Task: estimate the GGA-PBE result for As substituting for S (site 2 of 2) in Ca2HfZrS6 in R3 (1 in 18).
Answer: lattice parameter a 6.819 Å, c-axis length 18.00 Å, average bond length at the dopant site (4 nearest neighbors) 2.900 Å and change in cell volume per atom 1.179 %

Task: estimate the GGA-PBE result for a substitutional Cu impurity at the Zn site (Cu_Zn) in ZnCdMg₂O₄ in P4mm, no. 99 (1 out of 4).
Answer: lattice parameter a 3.107 Å, c-axis length 9.266 Å, average bond length at the dopant site (5 nearest neighbors) 2.174 Å and change in cell volume per atom 1.347 %

Q: What does HSE06@PBE give for antifluorite PtK₂Br₆?
A: The calculated band gap is 2.1 eV.

Task: estimate the PBE+D3(BJ) result for a sheet of TiSSe in P3m1, no. 156 (number of layers: 3).
Answer: cleaving energy 0.6 J/m2

Task: estimate the PET-OMAD-S (machine-learned potential) result for a neutral H interstitial in TaNbP2 in Cm (36-atom cell, from the pure elements).
Answer: formation energy E_f -0.1 eV

Task: estimate the DFT-LDA result for a substitutional As impurity at the N site (As_N) (site 3 of 3) in Ti₃CN₂ in P-1, no. 2 (1 out of 12) (remark: doubtful: it includes the strain energy of another functional's geometry).
Answer: energy of substitution 5.9 eV

Q: What does GGA-PBEsol give for neutral interstitial W (Wᵢ) in MoWC in P3m1, no. 156 (27-atom simulation cell)?
A: The DOS near EF (about ±0.4 eV) is 0.489 states/eV per atom.

Q: What does WC give for HgPt₃(111) in Pm-3m, no. 221 (6.9-Å-thick slab)?
A: The DOS near EF (about ±0.2 eV) is 1.107 states/eV per atom.

Q: What does GFN1-xTB (tight binding) give for a neutral missing Nb atom (V_Nb) (site 1 of 3) in NbSSe in P-6m2, no. 187 (36-atom simulation cell)?
A: The DOS near EF (about ±0.4 eV) is 1.106 states/eV per atom.

Q: What does PET-OMat-S+D3(BJ) (machine-learned potential) give for In₂SeS in P3m1, no. 156?
A: The atomic volume is 28 Å³/atom.

Q: What does DFT-LDA give for VBC in P-6m2, no. 187?
A: The lattice parameter a is 2.750 Å, the c-axis length is 3.341 Å, the crystal density is 5.597 g/cm³, the average nearest-neighbor distance is 1.827 Å and the smallest interatomic separation is 1.588 Å.

Q: What does HSE06 hybrid DFT give for GaInS₂Te(010) in Imm2, no. 44 (15.0-Å-thick slab)?
A: The calculated band gap is 2.7 eV.